DFT results

rhombohedral BAlP2 (space group R3m, #160), neutral aluminum vacancy defect (Vac_Al), 28-atom supercell
functional: LAK
net spin moment of the cell: 1 μB
largest spin moment on one atom: 0.129 μB

hexagonal Ga2CuAgO4 (space group P-6m2, #187), neutral gallium vacancy defect (Vac_Ga), 32-atom supercell
functional: GGA-PBE
remark: doubtful
net spin moment of the cell: 0.000 μB
largest spin moment on one atom: 0.000 μB

2H epsilon-GaSe, neutral antisite gallium on the selenium sublattice (Ga_Se) (site 1 of 2), 32-atom supercell
functional: r2SCAN+D3(BJ)
remark: doubtful: the moment doesn't fit the electron count, so bands are partly filled on this k-mesh
net spin moment of the cell: 0.775 μB
largest spin moment on one atom: 0.126 μB

tetragonal PdCs2Cl4 (space group P4/mmm, #123), indium-for-palladium substitution (In_Pd), 1 in every 4 substituted
functional: GGA-PBEsol
net spin moment of the cell: 0.999 μB
largest spin moment on one atom: 0.311 μB